Computed values

* Cr1 F9 Sc2 [P-3m1]: DFT (r2SCAN) largest atomic moment 2.39 μB, magnetisation 0.00 T, lead of parallel spins over the best other order -1 meV per magnetic atom
* α-Mg3Bi2 [P-3m1], (10-11) surface: DFT (r2SCAN) surface energy 0.44 J/m²